Calculated properties

hydrogen interstitial close to the amorphous Y2O3/amorphous SiO2 interface (on the a-SiO2 side, 3.9 Å from interface 1, bonds: 1 O at charge +1, 1 Si at charge -1) was studied in HISS (remark: one site in one model; shallow levels aren't counted; its depth differs with its charge), where its stable charge with the Fermi level at the VBM of amorphous Y2O3 equals 1 e and its stable charge with the Fermi level at the CBM of amorphous Y2O3 equals -1 e.
C on O's site with added H (charge +7; 0.6 Å into the amorphous In3GaZn2O8 from the interface; nearest its centre are O at 0.9 Å, H at 1.1 Å and C at 1.1 Å) in a stack of a-Al2O3/a-In3GaZn2O8 stack was studied in PBEsol on HSE06 geometries (remark: atoms' shifts narrowly missed their lab check; one small model of the interface; includes a wider rearrangement of the stack; an unsure alignment; atoms move off their sites), where its initial-state O 1s binding-energy shift caused by the defect (one atom 0.9 Å from the defect's centre) equals 1.01 eV, its initial-state O 1s binding-energy shift caused by the defect (one atom 1.6 Å from the defect's centre) equals 1.97 eV, its initial-state O 1s binding-energy shift caused by the defect (one atom 1.9 Å from the defect's centre) equals 1.06 eV, its initial-state O 1s binding-energy shift caused by the defect (one atom 2.3 Å from the defect's centre) equals 1.78 eV, its initial-state Al 2p binding-energy shift caused by the defect (one atom 2.6 Å from the defect's centre) equals 1.05 eV and its initial-state In 3d binding-energy shift caused by the defect (one atom 2.8 Å from the defect's centre) equals 0.33 eV.
Within PBEsol + Kubo-Greenwood, a random distribution of Mo on the Cu sublattice of Cu (Fm-3m, cubic) (5.8 per 100 host sites, ferromagnetic initial configuration, static lattice, directionally averaged) (remark: relaxed without spin) is found to have a residual resistivity of one spin channel alone (spin parallel to the starting moments) of 180 μΩ cm and a residual resistivity of one spin channel alone (spin antiparallel to the starting moments) of 180 μΩ cm.
Within DFT (r2SCAN), Sc at the In position (ScIn) in InP (most favourable atomic arrangement for each defect charge) is found to have an isotropic principal value of the elastic dipole (positive if it expands the crystal) (charge 0) of 0.5 eV.
Within G0W0@ωB97X-D3(BJ)//ωB97X-D3(BJ), gaseous Ru(acac)(cod) (name: (acetylacetonato)(1,5-cyclooctadiene)ruthenium) (remark: not checked against measurements) is found to have a binding energy of occupied level 25 (counted from the highest, with levels of like energy grouped) of 14.2 eV, a binding energy of occupied level 26 (counted from the highest, with levels of like energy grouped) of 14.6 eV, a binding energy of occupied level 27 (counted from the highest, with levels of like energy grouped) of 15.0 eV, a binding energy of occupied level 28 (counted from the highest, with levels of like energy grouped) of 15.3 eV, a binding energy of occupied level 29 (counted from the highest, with levels of like energy grouped) of 15.9 eV and a binding energy of occupied level 30 (counted from the highest, with levels of like energy grouped) of 16.3 eV.
OH adsorbed on Rh(111) precovered with 2.5 Me-amd per nm² (1.57 nm² cell, Me-amd: N,N'-dimethylacetamidinate) was studied in rev-vdW-DF2 (remark: this method missed its lab check on clean surfaces), where its formation energy (against H2O(g) and H2(g)) equals -0.06 eV.
Within PBEsol ΔSCF on r2SCAN+rVV10 geometries, a Cl atom (bonded to Si of the surface) of reacted MoOCl4 (split into Cl2MoO (on Co and Si), Cl (on Si) and Cl (on Co and Si)) on bare CoSi2(111), ending in a Si-Co-Si trilayer (coverage 0.91 per nm²) (remark: its lab check passed, but had no case like this; other products may be lower) is found to have a core-level Cl 2p3/2 binding energy (from the Fermi level, calibrated to one measured line) of 198.42 eV.
Vanadium on a lattice site in diamond (C) (spin magnetic moments of 0 and 1 μB in charge states +1 and 0, respectively) was studied in HISS, where its mass-weighted displacement ΔQ between the charge states (+1/0) equals 3.93 amu^½ Å and its largest displacement of an atom between the charge states (+1/0) equals 0.52 Å.